Simulation summary

[ωB97M(2) with measured sublimation enthalpies] Mo(s) formation from Mo(CH2CHCH2)4(g) and 12 HCOOH(g) with 24 CO(g) and 22 H2(g) as by-products (remark: the same calculation in ωB97M-V missed its lab check): change in enthalpy on reaction, ΔH, at 298 K = 16.93 eV
[CCSD(T) with measured sublimation enthalpies] reaction Ir(cod)Cp(g) + 35/4 CH3OH(g) → Ir(s) + 35/4 CO(g) + 13 CH4(g), cod: 1,5-cyclooctadiene: change in enthalpy on reaction, ΔH, at 298 K = -4.00 eV
[ωB97M(2) with measured sublimation enthalpies] the reaction Ru(dmpd)2(g) + 28 H2O(g) → Ru(s) + 14 CO2(g) + 39 H2(g), dmpd: 2,4-dimethylpentadienyl (remark: the same calculation in ωB97M-V missed its lab check): change in enthalpy on reaction, ΔH, at 298 K = 11.84 eV
[ωB97M(2) with measured sublimation enthalpies] reaction Rh(acac)3(g) + 9 NH3(g) → Rh(s) + 9 HCN(g) + 6 CO(g) + 39/2 H2(g), acac: acetylacetonate (remark: the same calculation in ωB97M-V missed its lab check): change in enthalpy on reaction, ΔH, at 298 K = 21.66 eV